{"compound": "tetragonal Ta4ZrC5", "space_group": "I4/mmm, no. 139", "method": "PBEsol", "remark": "without LO-TO splitting", "top optical phonon [cm-1]": 656}
{"compound": "cubic GaCuY2", "space_group": "Fm-3m, no. 225", "method": "PBEsol", "remark": "without LO-TO splitting", "top optical phonon [cm-1]": 164}
{"compound": "rhombohedral Al3CuTi4", "space_group": "R3m, no. 160", "method": "PET-OMAD-S (machine-learned potential)", "remark": "without LO-TO splitting", "top optical phonon [cm-1]": 320}
{"compound": "Ti4GeC2Bi", "space_group": "P-6m2", "method": "PET-OMat-S (machine-learned potential)", "remark": "without LO-TO splitting", "top optical phonon [cm-1]": 597}